First-principles data

tetragonal (P42/nmc) HfO2 with B on 12.5% of the cation sites and compensating vacancies on 3.12% of the O sites, stress-free, one quasi-random Hf28B4O62 cell / HSE06 on r²SCAN+rVV10 geometries (remark: the same calculation in r2SCAN+rVV10 missed its lab check; the tetragonal cell is distorted, and is tetragonal only on average) / energy relative to the polar o-phase (Pca2_1): 90.6 meV per formula unit